Calculations on TiNbAlB6 in P-6m2 with DFT-r2SCAN yield a net magnetization of 0.00 μ_B/atom.
Calculations on Sr2CoO4 in Ama2 with r²SCAN+U yield a net magnetization of 0.00 μ_B/atom.